DFT results

At the r2SCAN+rVV10 shifted to the HSE06 gap level, AgRb2HCl6 [P21/c] shows a long-wavelength refractive index of 2.12, an electronic contribution to the dielectric constant of 4.51, an index of refraction n for 589 nm light of 3.48, a Δn (long-wavelength limit) of 0.341, an optical birefringence at 589 nm of 1.272 and a direct absorption edge (α = 1 μm⁻¹) of 1.99 eV.

At the r2SCAN shifted to the HSE06 gap level, SrHo2CuO5 [Pnma] shows a long-wavelength refractive index of 1.97, an electronic contribution to the dielectric constant of 3.86, an index of refraction n for 589 nm light of 2.01, a Δn (long-wavelength limit) of 0.088, an optical birefringence at 589 nm of 0.112 and an Abbe number V_d of 28.

According to r2SCAN shifted to the HSE06 gap, RbSrBO3 [P63/mmc] has a long-wavelength refractive index of 1.65, an electronic contribution to the dielectric constant of 2.72, an index of refraction n for 589 nm light of 1.66, a Δn (long-wavelength limit) of 0.022, an optical birefringence at 589 nm of 0.023 and an Abbe number V_d of 61.

At the r2SCAN+rVV10 shifted to the HSE06 gap level, Tl2TeO2F4 [C2/m] shows a long-wavelength refractive index of 1.89, an electronic contribution to the dielectric constant of 3.58, an index of refraction n for 589 nm light of 1.94, a Δn (long-wavelength limit) of 0.106, an optical birefringence at 589 nm of 0.116 and an Abbe number V_d of 25.

According to r2SCAN shifted to the HSE06 gap + spin-orbit coupling, PbMgAt4 [C2/m] has a long-wavelength refractive index of 2.71, an electronic contribution to the dielectric constant of 7.35, an index of refraction n for 589 nm light of 3.39, a Δn (long-wavelength limit) of 0.199, an optical birefringence at 589 nm of 0.336 and a direct absorption edge (α = 1 μm⁻¹) of 1.76 eV.

According to r2SCAN shifted to the HSE06 gap, AlSiP3 [Pnma] has a long-wavelength refractive index of 3.39, an electronic contribution to the dielectric constant of 11.5, an index of refraction n for 589 nm light of 3.86, a Δn (long-wavelength limit) of 0.091, an optical birefringence at 589 nm of 0.100 and a direct absorption edge (α = 1 μm⁻¹) of 2.30 eV.

According to r2SCAN shifted to the HSE06 gap, La2GeTaN5 [Cmc21] has a long-wavelength refractive index of 2.75, an electronic contribution to the dielectric constant of 7.55, an index of refraction n for 589 nm light of 2.99, a Δn (long-wavelength limit) of 0.223, an optical birefringence at 589 nm of 0.278 and a direct absorption edge (α = 1 μm⁻¹) of 1.88 eV.

According to r2SCAN+rVV10 shifted to the HSE06 gap, Np2YCs3Se6 [C2/m] has a long-wavelength refractive index of 2.33, an electronic contribution to the dielectric constant of 5.42, an index of refraction n for 589 nm light of 2.62, a Δn (long-wavelength limit) of 0.238, an optical birefringence at 589 nm of 0.520 and a direct absorption edge (α = 1 μm⁻¹) of 1.83 eV.

At the r2SCAN+rVV10 shifted to the HSE06 gap level, Ta2Ba3Se8 [P2] shows a long-wavelength refractive index of 3.03, an electronic contribution to the dielectric constant of 9.16, an index of refraction n for 589 nm light of 3.94, a Δn (long-wavelength limit) of 0.071, an optical birefringence at 589 nm of 0.530 and a direct absorption edge (α = 1 μm⁻¹) of 1.41 eV.

According to r2SCAN+rVV10 shifted to the HSE06 gap, HfSe2S [P21/m] has a long-wavelength refractive index of 3.08, an electronic contribution to the dielectric constant of 9.50, an index of refraction n for 589 nm light of 3.50, a Δn (long-wavelength limit) of 0.916, an optical birefringence at 589 nm of 1.383 and a direct absorption edge (α = 1 μm⁻¹) of 1.58 eV.

According to r2SCAN+rVV10 shifted to the HSE06 gap, ThAgRbTe3 [Cmcm] has a long-wavelength refractive index of 2.69, an electronic contribution to the dielectric constant of 7.24, an index of refraction n for 589 nm light of 3.11, a Δn (long-wavelength limit) of 0.216, an optical birefringence at 589 nm of 0.356 and a direct absorption edge (α = 1 μm⁻¹) of 2.16 eV.

At the r2SCAN shifted to the HSE06 gap level, AgRb2F3 [C2/c] shows a long-wavelength refractive index of 1.52, an electronic contribution to the dielectric constant of 2.30, an index of refraction n for 589 nm light of 1.53, a Δn (long-wavelength limit) of 0.025, an optical birefringence at 589 nm of 0.030 and an Abbe number V_d of 48.

At the r2SCAN shifted to the HSE06 gap level, Ti3ZrCa4Si4O20 [P-1] shows a long-wavelength refractive index of 1.90, an electronic contribution to the dielectric constant of 3.61, an index of refraction n for 589 nm light of 1.94, a Δn (long-wavelength limit) of 0.138, an optical birefringence at 589 nm of 0.157 and an Abbe number V_d of 31.

According to r2SCAN shifted to the HSE06 gap + spin-orbit coupling, Li2PbSiSeS3 [Cm] has a long-wavelength refractive index of 2.65, an electronic contribution to the dielectric constant of 7.04, an index of refraction n for 589 nm light of 3.16, a Δn (long-wavelength limit) of 0.160, an optical birefringence at 589 nm of 0.432 and a direct absorption edge (α = 1 μm⁻¹) of 2.03 eV.

According to r2SCAN shifted to the HSE06 gap, TlRa2Cu2CmO7 [Pmm2] has a long-wavelength refractive index of 2.33, an electronic contribution to the dielectric constant of 5.43, an index of refraction n for 589 nm light of 2.58, a Δn (long-wavelength limit) of 0.269, an optical birefringence at 589 nm of 0.494 and a direct absorption edge (α = 1 μm⁻¹) of 2.23 eV.

According to r2SCAN+U shifted to the HSE06 gap, LiAgNiF4 [Imma] has a long-wavelength refractive index of 1.56, an electronic contribution to the dielectric constant of 2.43, an index of refraction n for 589 nm light of 1.57, a Δn (long-wavelength limit) of 0.008, an optical birefringence at 589 nm of 0.009 and an Abbe number V_d of 52.